clean Rh(111), surface Rh atom (bonded to 9 Rh, and to W of the adsorbate; 0.2 Å above the adsorbate-free surface's top heavy atom) beside intact adsorbed WCl6, surface coverage 1.01 nm⁻² by r2SCAN+rVV10 (remark: at best metastable, as a reacted form is lower) -> shortest bond length Rh-Rh 2.69 Å, longest bond length Rh-Rh 2.84 Å, bond length Rh-W (to the adsorbate) 2.55 Å